Simulation summary

When an O atom (bonded to 1 In, 1 Ga and 1 Zn; 3.51 Å from the defect) at an O vacancy (charge +2; the missing O was bonded to 1 Ga and 2 Zn; nearest metals Zn at 2.3 Å, Zn at 3.0 Å, Ga at 3.4 Å, Zn at 3.5 Å and Ga at 3.6 Å) in InGaZnO₄ with an amorphous structure is calculated with HSE06 on r²SCAN geometries (remark: such values missed their lab check; a learned potential made the glass; includes a lasting rearrangement of the glass), the quadrupole coupling C_Q of ¹⁷O is 5.11 MHz.